Simulation summary

Crystal; Case; Theory; Remark; ETS relative to the separated reactants [eV]; Activation energy from the adsorbed state [eV]; Change in transition-state energy on inhibition, inhibited minus uninhibited, most favourable site on each surface [eV]
amorphous SiO2 with 4.1 OH per nm²; "reaction O-H* + Ru(dmpd)2 → O-Ru(dmpd)* + Hdmpd (Ru(dmpd)2 = bis(2,4-dimethylpentadienyl)ruthenium) at a full inhibitor layer of acetic acid (bound by AcOH + OH* → C2H3O2* + H2O; 3.4 per nm²), less one molecule per cell,, 1.45 nm² cell"; optB88-vdW//r2SCAN+rVV10; "not checked against measurements; a lower path may exist; a spectator ligand has slipped on or left its metal; an unconfirmed saddle; one patch of a glass that a learned potential made; the slab has a lower form"; 0.96; 2.02; 1.23